DFT results

We ran r2SCAN meta-GGA on tetragonal Ta8Co (I4/mmm, #139) (-2% isotropic strain within the (001) plane) and found that its volume is 16.8 Å³ per atom.
We ran rev-vdW-DF2 on α-SnSe (Pnma) (+2.4% shear strain between [100] and [010]) and found that its average electron effective mass is 0.14 m0.
When orthorhombic LiTaO3 (Pnma, #62) (at 6 gigapascals) is calculated with HSE06 hybrid DFT, the maximum distance from O to its first-shell neighbors is 2.075 Å and the (V − V0)/V0 is -9.545 %.
We ran r2SCAN+D3(BJ) on trigonal Ti3SSe3Te2 (P3m1, #156) and found that its calculated band gap is 0.00 eV.